First-principles data

We ran DFT (r2SCAN) on the t-ZrO₂ (100) surface (10.8 Å film) and found that its electron affinity χ is 2.1 eV. Measurements on ZrO2 (phase not stated) find an electron affinity of 2.4 eV. We ran optB88-vdW on the (100) surface of Na6PbO5 [I4mm] (7.8 Å film) and found that its electron affinity χ is 3.8 eV. We ran DFT-LDA on the (110) surface of rutile TiO2 [P42/mnm] (12.9 Å film) and found that its electron affinity χ is 5.6 eV. When TiO2 (rutile, P42/mnm) is measured, the electron affinity is 3.9 eV (approximate). We ran WC on the wurtzite AlAs (101̄0) surface (6.9 Å film) and found that its electron affinity χ is 3.9 eV. In experiments on AlAs (F-43m), the electron affinity is 3.5 eV (300 K). When the t-HfO₂ (100) surface (8.9 Å film) is calculated with HSE06@PBE, the electron affinity χ is 1.4 eV. Measurements on HfO2 (phase not stated) find an electron affinity of 2.7 eV. We ran vdW-DF-cx on the ordered PbTe₀.₅S₀.₅ (110) surface [P4/mmm] (12.6 Å film) and found that its electron affinity χ is 4.0 eV. When a sheet of Bi2 Ge1 Te4 [R3m] (1 layer) is calculated with DFT (PBE) (remark: doubtful), the electron affinity χ is 4.4 eV. We ran LAK on a sheet of Pt1 S2 Se1 Sn1 Te1 and found that its electron affinity χ is 4.5 eV. When the (010) surface of GeSi2N4 [P21/m] (5.9 Å film) is calculated with DFT-LDA, the electron affinity χ is 4.8 eV. We ran DFT (PBEsol) on the S1 Se1 Sn3 Te1 (112̄0) surface [P3m1] (8.5 Å film) and found that its electron affinity χ is 3.9 eV. When the Mg1 Te1 (101̄0) surface [P6₃mc] (3.9 Å film) is calculated with DFT (PBEsol), the electron affinity χ is 3.0 eV. We ran PBEsol+D3 on the (100) surface of Ga2PAs [P-4m2] (5.9 Å film) and found that its electron affinity χ is 4.9 eV. When the Al1 Ga1 In1 P3 (112̄0) surface [P3m1] (5.9 Å film) is calculated with HSE03, the electron affinity χ is 4.8 eV. When a sheet of rhombohedral CrCl3 [R-3] (1 layer) is calculated with r2SCAN+rVV10, the electron affinity χ is 4.9 eV. We ran DFT (PBE) on the (100) surface of orthorhombic ZnGeN2 [Pna21] (8.2 Å film) and found that its electron affinity χ is 4.3 eV. When the cubic Mg₂Sn (111) surface (15.6 Å film) is calculated with DFT (r2SCAN), the electron affinity χ is 2.9 eV. When the alpha-Ga₂O₃ (0001) surface (4.5 Å film) is calculated with revPBE, the electron affinity χ is 3.5 eV. As measured, Ga2O3 (C2/m) has an electron affinity of 4 eV. We ran DFT (PBE) on a sheet of WMoSe4 [Pmma] (2 layers) and found that its electron affinity χ is 3.8 eV. We ran r2SCAN+rVV10 on a sheet of Au1 I1 [P4₂/ncm] (3 layers) and found that its electron affinity χ is 3.4 eV. When the ordered In₀.₅Ga₀.₅As (112̄0) surface [P3m1] (4.2 Å film) is calculated with HSE03, the electron affinity χ is 3.5 eV. When a (010) film of La1 O3 Y1 (about 8 Å thick (on the ordered crystal's own axes), with Sc for the outermost La) is calculated with WC, the electron affinity χ is 1.7 eV. When the Mg2 O3 Zn1 (112̄0) surface [P3̄m1] (4.5 Å film) is calculated with PBE+D3, the electron affinity χ is 3.8 eV. When a (11-20) film of ordered Mg₀.₅Zn₀.₅O (about 8 Å thick ({110} on the underlying cubic axes)) is calculated with r2SCAN+rVV10, the electron affinity χ is 3.5 eV. When the zinc-blende GaAs (110) surface (6.1 Å film) is calculated with HSE06@PBE, the electron affinity χ is 4.5 eV. Measurements on it find an electron affinity of 4.07 eV (single crystal, (110) face, photoelectric threshold minus gap). We ran DFT (r2SCAN) on the Ag1 Cl2 Li1 (112̄0) surface [R3m] (6.0 Å film) and found that its electron affinity χ is 3.3 eV. When a (110) film of In1 P1 (about 8 Å thick, with N for the outermost P) is calculated with DFT (PBEsol), the electron affinity χ is 4.6 eV. We ran DFT (r2SCAN) on the ordered Ge₀.₇₅Si₀.₂₅ (010) surface [Imm2] (13.1 Å film, hydrogen-capped) and found that its electron affinity χ is 3.7 eV. We ran HSEsol on the C1 Sn1 (101̄0) surface [P6₃mc] (6.2 Å film, hydrogen-capped) and found that its electron affinity χ is 2.1 eV. When a sheet of ordered GeS₀.₅Se₀.₅ [Pmc2₁] (1 layer) is calculated with optB86b-vdW, the electron affinity χ is 3.4 eV. We ran HSE06@PBE on the As1 Na3 S4 (001) surface [P4̄2₁c] (18.0 Å film) and found that its electron affinity χ is 3.9 eV. We ran vdW-DF-cx on the ordered Sc₀.₅In₀.₅N (010) surface [C2/m] (6.5 Å film) and found that its electron affinity χ is 3.9 eV. When the (11-20) surface of Ge6SiC [P3m1] (3.9 Å film) is calculated with DFT (PBE), the electron affinity χ is 4.1 eV.